## SrP8N14 (Cmcm)
r2SCAN results
mean atoms-in-molecules (AIM) charge on Sr: 1.67 e
mean atoms-in-molecules (AIM) charge on P: 3.66 e
mean atoms-in-molecules (AIM) charge on N: -2.21 e

## YPdP (P63/mmc)
r2SCAN results
mean atoms-in-molecules (AIM) charge on Y: 1.84 e
mean atoms-in-molecules (AIM) charge on Pd: -0.76 e
mean atoms-in-molecules (AIM) charge on P: -1.07 e

## BiGa₅Ba₅ (P6̄m2, No. 187)
r2SCAN results
mean atoms-in-molecules (AIM) charge on Ba: 1.09 e
mean atoms-in-molecules (AIM) charge on Ga: -0.71 e
mean atoms-in-molecules (AIM) charge on Bi: -1.88 e

## SrRuO₃ (SRO) (C2/m, No. 12)
r2SCAN results
mean atoms-in-molecules (AIM) charge on Sr: 1.61 e
mean atoms-in-molecules (AIM) charge on Ru: 1.67 e
mean atoms-in-molecules (AIM) charge on O: -1.09 e